When a surface N atom (bonded to 2 Si, and to Ga of the adsorbate; 1.4 Å below the adsorbate-free surface's top heavy atom) beside the adsorbed product of the step N-GaMe2* + NH3 → N-GaMe(NH2)* + CH4 (earlier: GaMe3 binds at N-H and loses Me as CH4) on β-Si3N4(0001) with 6.0 NH2 and 6.0 NH per nm² (coverage 0.67 per nm²) is calculated with r²SCAN+rVV10 (remark: the product may have lower forms), the shortest N–Si bond length is 1.71 Å, the d$_{max}$(N–Si) is 1.72 Å and the distance from surface N to the bonded Ga atom of the adsorbate is 1.94 Å.